Computed values

amorphous ternary oxide containing gallium and zinc in a mole ratio of 1 to 1, Zn atom (with a share of the trapped electrons; neighbours O at 1.96, 2.01 and 2.13 Å; nearest metal Zn at 2.41 Å; 2.05 Å from the defect) at an O vacancy with one H 2.2 Å away (charge -1; as H on metal; the missing O was bonded to 1 Ga and 3 Zn; the metals nearest to the vacant site are Zn at 1.5 Å, Zn at 1.9 Å, Zn at 2.1 Å, Ga at 2.3 Å and Ga at 3.4 Å)
functional: DFT (r2SCAN)
remark: such values missed their lab check; a learned potential made the glass; the structure isn't a minimum in HSE06; metals trap two of the electrons
⁶⁷Zn NMR quadrupolar coupling parameter C_Q: -18.2 MHz
electric field gradient asymmetry parameter: 0.70

InGaZnO4 with an amorphous structure, Zn atom (bonded to 4 O; 3.39 Å from the defect) at an O vacancy with one H 2.3 Å away (charge +1; as H on metal; the missing O was bonded to 1 In, 1 Ga and 2 Zn; the metals nearest to the vacant site are Ga at 2.0 Å, Zn at 2.2 Å, Zn at 2.4 Å, In at 3.0 Å and Ga at 3.1 Å)
functional: LAK on r2SCAN geometries
remark: such values missed their lab check; a learned potential made the glass; the sign means little, as η is near 1
⁶⁷Zn NMR quadrupolar coupling parameter C_Q: 28.1 MHz

amorphous ternary oxide containing indium and zinc in a mole ratio of 1 to 3, Zn atom (bonded to 5 O; 3.68 Å from the defect) at an O vacancy with one H 2.4 Å away (charge -1; as H on metal; the missing O was bonded to 1 In and 3 Zn; the metals nearest to the vacant site are In at 1.7 Å, Zn at 1.8 Å, Zn at 2.0 Å, Zn at 2.3 Å and In at 3.3 Å)
functional: DFT (r2SCAN)
remark: such values missed their lab check; a learned potential made the glass; it may ionize in a larger cell; metals trap two of the electrons, and in HSE06 such forms are almost never as stable as charge +1
⁶⁷Zn NMR quadrupolar coupling parameter C_Q: 11.7 MHz
electric field gradient asymmetry parameter: 0.63

amorphous ternary oxide containing gallium and zinc in a mole ratio of 1 to 5, Zn atom (bonded to 4 O; 3.86 Å from the defect) at an O vacancy holding one H (charge +1; as H on metal; the missing O was bonded to 1 Ga and 2 Zn; nearest metals Zn at 1.7 Å, Zn at 1.9 Å, Ga at 2.4 Å, Zn at 2.8 Å and Zn at 2.8 Å)
functional: HSE06 on r2SCAN geometries
remark: such values missed their lab check; a learned potential made the glass
⁶⁷Zn NMR quadrupolar coupling parameter C_Q: 13.7 MHz